DFT results

Crystal & System & Functional & Remark & Shortest Sn(adsorbate)-Ir(surface) bond length [Å] \\
\hline
SnCl4 adsorbed on the Ir(111)(2×2)-O surface with O in fcc hollows at 1/4 ML & molecularly adsorbed at 0.98 per nm² & vdW-DF2 & at best metastable, as a reacted form is lower in r2SCAN+rVV10 & 2.75 \\